r²SCAN gives CaGeO3 perovskite (space group Pnma) a hole effective mass along the b axis of 1.8 m_0, a hole effective mass along [001] of 1.9 m_0 and a hole effective mass along the a axis of 2.6 m_0.
r²SCAN predicts that Ba2Ir3SbO12 (space group C2) has a hole effective mass along the b axis of 4.2 m_0, a hole eff. mass (3° from a) of 6.7 m_0 and a m_h at 3° to the (001) plane normal of 22 m_0.
r2SCAN+rVV10 gives C13H17BrCl2N2OPtS (space group P-1) a hole effective mass at 3° from the b axis of 5.3 m_0.
r²SCAN gives Pb5V3O12F (space group P63/m) an ab-plane hole mass of 24 m_0 and a hole effective mass along [001] of 1.9 m_0.